Simulation summary

[rev-vdW-DF2] bare NiAl(110), ordered monolayer of the thiol C11H25NS (R-SH → RS* + ½ H2, R = 11-aminoundecyl) (remark: this kind of calculation missed its lab check): most favorable packing density by energy per molecule (3.46 or 4.33) = 3.46 molecules/nm²